DFT results

Ag1 Cu4 Ni2 Pt1 (Pmm2) / GGA-PBEsol / formation energy 0.02 eV per atom
TiSi (Cmcm) / GGA-PBEsol / formation energy -0.85 eV per atom; vs experiment: TiSi (Pnma): formation enthalpy -39.2 kcal/mol (298 K)
Bi2 Pd1 Y1 (P4/nmm) / DFT-LDA (remark: doubtful: it includes the strain energy of another functional's geometry) / formation energy -0.67 eV per atom
Co1 Cr1 P1 (Pnma) / PET-OMat-S (machine-learned potential) / formation energy -0.60 eV per atom
Br3 Cs1 K2 (Immm) / PBEsol+D3(BJ) (remark: doubtful: it includes the strain energy of another functional's geometry) / formation energy -1.98 eV per atom
RhPt2Cu5 (I4/mmm) / AM05 (remark: doubtful: it includes the strain energy of another functional's geometry) / formation energy -0.05 eV per atom
Ga2S2Se (I41md) / r²SCAN / formation energy -0.78 eV per atom
Co9 Mn1 V2 (P4/mmm) / DFT-LDA (remark: doubtful: it includes the strain energy of another functional's geometry) / formation energy -0.14 eV per atom
BaSrInGaO5 (Cm) / PBEsol+D3(BJ) (remark: doubtful: it includes the strain energy of another functional's geometry) / formation energy -2.43 eV per atom
CuCdAlS3 (Cm) / PET-OMAD-S (machine-learned potential) / formation energy -0.75 eV per atom
Ag3 Au1 Sn2 Te8 Ti2 (C2) / r²SCAN / formation energy -0.28 eV per atom
ScTeSe4 (C2/m) / HSE06+D3(BJ) (remark: doubtful: it includes the strain energy of another functional's geometry) / formation energy -0.70 eV per atom
Ca6PdBi2 (P-62m) / HSE (remark: doubtful: it includes the strain energy of another functional's geometry) / formation energy -0.74 eV per atom
Bi1 S2 Sb3 Te4 (Pm), two-dimensional (2D) nanosheet, 1L nanosheet / r²SCAN+D3(BJ) / formation energy -0.14 eV per atom
Al10As5P3Sb2 (Pm) / GGA-PBEsol / formation energy -0.22 eV per atom
La2Y2Hf3 (Amm2) / HSE / formation energy 0.20 eV per atom
SrMn2C2 (I4/mmm) / GGA-PBEsol (remark: doubtful: it relaxed to a cell whose proportions differ from the given one's by over 8%) / formation energy -0.15 eV per atom
Ag2 I6 Te1 (P-31m), two-dimensional (2D) nanosheet, 1L nanosheet / PET-OMat-S+D3(BJ) (machine-learned potential) / formation energy -0.37 eV per atom
Ir1 K1 S2 (R3m) / GGA-PBEsol / formation energy -0.77 eV per atom
BaSrW2O8 (I-4m2) / HSE / formation energy -2.65 eV per atom
silver chloride (R3m) / WC (remark: doubtful: it includes the strain energy of another functional's geometry) / formation energy -0.38 eV per atom; vs experiment: AgCl (Fm-3m): formation enthalpy -127.07 kJ/mol (298.15 K)
Ag1 Au1 Bi1 Se3 (P2_1/m) / vdW-DF (remark: doubtful: it includes the strain energy of another functional's geometry) / formation energy 0.00 eV per atom
Li2PbMnCl6 (R-3) / BEEF-vdW / formation energy -1.56 eV per atom
Bi2 I1 In1 S4 (C2/m) / HSE / formation energy -0.50 eV per atom